First-principles data

Q: What does PBE0-D3(BJ)/SMD//B3LYP-D4 give for the aqueous Si(SiH₃)₂(OH)-H + OH⁻ reaction (Si-H cleavage, Si cluster model) (1 M etchant, 3 more waters treated explicitly, associative channel) (remark: this method missed its lab check; the change with temperature is unreliable)?
A: The log10(k_Eyring/s⁻¹) per bond at 80 °C with 1 mol/L etchant is 3.8.

Task: estimate the LC-ωPBE-D3(BJ)/SMD//B3LYP-D4 result for the aqueous cleavage of the Si-Cl bond of Si(OSiH3)(OH)2-Cl (a cluster model of SiO2 with leftover Cl) by acid hydrolysis with H3O⁺ (1 M etchant, 3 more waters treated explicitly, associative channel) (remark: this method missed its lab check; the change with temperature is unreliable; probably too high, as the hydronium must stay beside the bond).
Answer: log10(k_Eyring/s⁻¹) per bond at 80 °C with 1 mol/L etchant 1.5 and log10(k_Eyring/s⁻¹) per bond at 160 °C with 1 mol/L etchant 1.6

Task: estimate the PBE0-D3(BJ)/SMD//B3LYP-D4 result for aqueous-phase scission of the silicon–nitrogen bond in Si(OH)₃-N(CH₃)₂ (a molecular model for SiCN) by the HF₂⁻ ion (1 M etchant, 3 more waters treated explicitly, associative channel) (remark: this method missed its lab check; the change with temperature is unreliable; ωB97M-V's Si-N barriers are far below those from measured etch rates).
Answer: log10(k_Eyring/s⁻¹) per bond at 80 °C with 1 mol/L etchant 7.7

Q: What does r2SCAN-D4/SMD//B3LYP-D4 give for Si–N bond rupture upon H₃PO₄ attack on the silicon nitride model compound Si(NH₂)₂F-NHSiH₃ in aqueous media (1 M etchant, 4 more waters treated explicitly, associative channel) (remark: this method missed its lab check; the change with temperature is unreliable; probably overstates the barrier, as another protonated group would leave first; ωB97M-V's Si-N barriers are far below those from measured etch rates)?
A: The log10(k_Eyring/s⁻¹) per bond at 80 °C with 1 mol/L etchant is 8.0 and the log10(k_Eyring/s⁻¹) per bond at 160 °C with 1 mol/L etchant is 9.1.

Task: estimate the PBE0-D3(BJ)/SMD//B3LYP-D4 result for the scission of the Si-N bond of Si(NHSiH₃)₂(OH)-NHSiH₃ (a Si3N4 model cluster) by HF₂⁻ in aqueous solution (1 M etchant, 3 more waters treated explicitly, associative channel) (remark: this method missed its lab check; the change with temperature is unreliable; ωB97M-V's Si-N barriers are far below those from measured etch rates).
Answer: log10(k_Eyring/s⁻¹) per bond at 80 °C with 1 mol/L etchant 2.4

Task: estimate the DLPNO-CCSD(T)/CBS//B3LYP-D4 plus ωB97M-V/SMD solvation result for the aqueous cleavage of the Si-O bond of Si(CH2Cl)(OH)2-OSiH3 (a cluster model of a low-k film or a silane's monolayer) by F⁻ (1 M etchant, 3 more waters treated explicitly, associative channel) (remark: this method missed its lab check; the change with temperature is unreliable).
Answer: log10(k_Eyring/s⁻¹) per bond at 80 °C with 1 mol/L etchant 1.5

Task: estimate the ωB97M-V/C-PCM//B3LYP-D4 result for aqueous-phase scission of the aluminum–oxygen bond in AlF₂(H₂O)-OAl(OH)₂(H₂O) (a molecular model for Al₂O₃) by the HF₂⁻ ion (extra explicit waters: 3, etchant: 1 M, path: new group binds to the metal first) (remark: this method missed its lab check; the change with temperature is unreliable; the metal has fewer neighbors than in many solids, so may react far more easily than its film; the metal may hold too few waters; ωB97M-V's barriers on metals are below measured ones; forms with a further bridge, which can be much lower, were left out).
Answer: log10(k_Eyring/s⁻¹) per bond at 80 °C with 1 mol/L etchant 9.0

Task: estimate the r2SCAN-D4/SMD//B3LYP-D4 result for the Ge-Ge bond-breaking attack of HF₂⁻(aq) on the GeH(GeH₃)F-GeH₃ cluster model of germanium (1 M etchant, 3 more waters treated explicitly, associative channel) (remark: this method missed its lab check; the change with temperature is unreliable; ωB97M-V's barriers for Ge and SiGe are far above those from measured etch rates).
Answer: log10(k_Eyring/s⁻¹) per bond at 80 °C with 1 mol/L etchant -8.1

Task: estimate the PBE0-D3(BJ)/SMD//B3LYP-D4 result for the aqueous cleavage of the Si-O bond of Si(C(CH3)3)(OH)2-OSiH3 (a cluster model of a low-k film or a silane's monolayer) by OH⁻ (3 further explicit waters, etchant at 1 mol/L, associative path) (remark: this method missed its lab check; the change with temperature is unreliable).
Answer: log10(k_Eyring/s⁻¹) per bond at 80 °C with 1 mol/L etchant 0.6

Q: What does PBE0-D3(BJ)/SMD//B3LYP-D4 give for neutral aqueous hydrolysis of SiF₃–OSi(OH)₃ (a cluster mimicking SiO₂) at the Si–O bond (3 additional explicit water molecules, pure water, associative mechanism) (remark: this method missed its lab check; the change with temperature is unreliable)?
A: The log10 k (Eyring, per bond, k in s⁻¹, 80 °C, pure water) is 7.1 and the log10 k (Eyring, per bond, k in s⁻¹, 160 °C, pure water) is 6.5.

Task: estimate the LC-ωPBE-D3(BJ)/SMD//B3LYP-D4 result for the aqueous cleavage of the Zr-O bond of Zr(OH)2F-OZr(OH)3 (a cluster model of ZrO2) by F⁻ (3 further explicit waters, etchant at 1 mol/L, a path on which the metal first binds the new group) (remark: this method missed its lab check; the change with temperature is unreliable; the metal has fewer neighbors than in many solids, so may react far more easily than its film; the metal may hold too few waters; ωB97M-V's barriers on metals are below measured ones; forms with a further bridge, which can be much lower, were left out).
Answer: log10(k_Eyring/s⁻¹) per bond at 80 °C with 1 mol/L etchant 4.2

Task: estimate the LC-ωPBE-D3(BJ)/SMD//B3LYP-D4 result for F⁻-mediated splitting of Si(OSiH₃)(OH)₂-OSiH₃ (SiO₂ model cluster) at its Si–O bond under aqueous conditions (1 M etchant, 3 more waters treated explicitly, associative channel) (remark: this method missed its lab check; the change with temperature is unreliable).
Answer: log10(k_Eyring/s⁻¹) per bond at 80 °C with 1 mol/L etchant -0.5

Task: estimate the LC-ωPBE-D3(BJ)/SMD//B3LYP-D4 result for NH₃-assisted hydrolysis of the Si–O bond in the SiO₂ cluster model Si(OSiH₃)(OH)₂-OSiH₃ in aqueous solution (1 M etchant, 3 more waters treated explicitly, associative channel) (remark: this method missed its lab check; the change with temperature is unreliable).
Answer: log10(k_Eyring/s⁻¹) per bond at 80 °C with 1 mol/L etchant 0.7

Q: What does r2SCAN-D4/SMD//B3LYP-D4 give for aqueous-phase scission of the germanium–silicon bond in GeH₂(OH)-SiH₃ (a molecular model for SiGe) by the HF₂⁻ ion (explicit solvation by 3 extra waters, 1 molar etchant, direct channel, not via an adduct) (remark: this method missed its lab check; the change with temperature is unreliable; ωB97M-V's barriers for Ge and SiGe are far above those from measured etch rates)?
A: The log10(k_Eyring/s⁻¹) per bond at 80 °C with 1 mol/L etchant is -9.0.

Task: estimate the PBE0-D3(BJ)/SMD//B3LYP-D4 result for Ga-As bond breaking by HF(aq) in GaAs modeled as a Ga(OH)₂(H₂O)-AsH₂ cluster (extra explicit waters: 3, etchant: 1 M, path: new group binds to the metal first) (remark: this method missed its lab check; the change with temperature is unreliable; the metal has fewer neighbors than in many solids, so may react far more easily than its film; the metal may hold too few waters; ωB97M-V's barriers on metals are below measured ones).
Answer: log10(k_Eyring/s⁻¹) per bond at 80 °C with 1 mol/L etchant 2.2

Task: estimate the r2SCAN-D4/SMD//B3LYP-D4 result for Si–Si bond rupture in aqueous medium with H₂F₃⁻ as the etching species (silicon represented by the cluster SiH(SiH₃)₂–SiH₃) (1 M etchant, 3 more waters treated explicitly, associative channel) (remark: this method missed its lab check; the change with temperature is unreliable).
Answer: log10(k_Eyring/s⁻¹) per bond at 80 °C with 1 mol/L etchant -4.9

Task: estimate the ωB97M-V/C-PCM//B3LYP-D4 result for B–O bond breaking by H₂PO₄⁻(aq) in the B(OH)₂-OSi(OH)₃ cluster model of borosilicate glass (1 M etchant, 3 more waters treated explicitly, associative channel) (remark: this method missed its lab check; the change with temperature is unreliable).
Answer: log10(k_Eyring/s⁻¹) per bond at 80 °C with 1 mol/L etchant 6.3 and log10(k_Eyring/s⁻¹) per bond at 160 °C with 1 mol/L etchant 5.6

Task: estimate the ωB97M-V/C-PCM//B3LYP-D4 result for the aqueous cleavage of the Si-N bond of Si(OH)2-NH in the ring Si(OH)2NH(SiH2NH) (a cluster model of silicon nitride) by F⁻ (3 further explicit waters, etchant at 1 mol/L, associative path) (remark: this method missed its lab check; the change with temperature is unreliable; ωB97M-V's Si-N barriers are far below those from measured etch rates).
Answer: log10(k_Eyring/s⁻¹) per bond at 80 °C with 1 mol/L etchant 5.8

Q: What does ωB97M-V/C-PCM//B3LYP-D4 give for Si-Ge bond oxidation by CH3CO3H(aq) (SiGe under native oxide, cluster model Si(OSiH₃)₂(GeH₃)-GeH₃) (3 additional explicit water molecules, 1 M etchant, stepwise oxidation) (remark: this method missed its lab check; the change with temperature is unreliable; ωB97M-V's barriers for Ge and SiGe are far above those from measured etch rates)?
A: The log10(k_Eyring/s⁻¹) per bond at 80 °C with 1 mol/L etchant is -3.0.

Task: estimate the r2SCAN-D4/SMD//B3LYP-D4 result for the aqueous oxidation of the Si-Si bond of SiH2(SiH3)-SiH3 (a cluster model of silicon) by Br2 (3 further explicit waters, etchant at 1 mol/L, one-step oxidation) (remark: this method missed its lab check; the change with temperature is unreliable; a lower path may exist).
Answer: log10(k_Eyring/s⁻¹) per bond at 80 °C with 1 mol/L etchant 3.9

Task: estimate the LC-ωPBE-D3(BJ)/SMD//B3LYP-D4 result for the aqueous cleavage of the Si-B bond of SiH2(OH)-BH3⁻ (a cluster model of boron-doped silicon) by HF (3 further explicit waters, etchant at 1 mol/L, direct path with no adduct) (remark: this method missed its lab check; the change with temperature is unreliable).
Answer: log10(k_Eyring/s⁻¹) per bond at 80 °C with 1 mol/L etchant 0.4

Q: What does LC-ωPBE-D3(BJ)/SMD//B3LYP-D4 give for Zn-O bond cleavage in Zn(OH)(H₂O)₂-OZn(OH)(H₂O)₂ (a cluster model for In, Ga, Zn or Sn oxides such as IGZO or ITO) by aqueous H₃PO₄ (extra explicit waters: 3, etchant: 1 M, path: new group binds to the metal first) (remark: this method missed its lab check; the change with temperature is unreliable; the metal has fewer neighbors than in many solids, so may react far more easily than its film; the metal may hold too few waters; ωB97M-V's barriers on metals are below measured ones; forms with a further bridge, which can be much lower, were left out)?
A: The log10(k_Eyring/s⁻¹) per bond at 80 °C with 1 mol/L etchant is 9.3 and the log10(k_Eyring/s⁻¹) per bond at 160 °C with 1 mol/L etchant is 10.0.

Task: estimate the r2SCAN-D4/SMD//B3LYP-D4 result for the aqueous cleavage of the In-N bond of InCl2(H2O)-NH2 (a cluster model of InN) by water (3 further explicit waters, in pure water, hydrolysis) (remark: this method missed its lab check; the change with temperature is unreliable; the metal has fewer neighbors than in many solids, so may react far more easily than its film; the metal may hold too few waters; ωB97M-V's barriers on metals are below measured ones).
Answer: log10 k (Eyring, per bond, k in s⁻¹, 80 °C, pure water) 4.8 and log10 k (Eyring, per bond, k in s⁻¹, 160 °C, pure water) 5.9

Task: estimate the r2SCAN-D4/SMD//B3LYP-D4 result for scission of the Si–N bond in a corner Si(OH)-NH moiety of the Si₄(NH)₆ cage, a molecular model of silicon nitride with H substituents at the remaining corners, by HF in an aqueous medium (1 M etchant, 3 more waters treated explicitly, associative channel) (remark: this method missed its lab check; the change with temperature is unreliable; ωB97M-V's Si-N barriers are far below those from measured etch rates).
Answer: log10(k_Eyring/s⁻¹) per bond at 80 °C with 1 mol/L etchant 10.0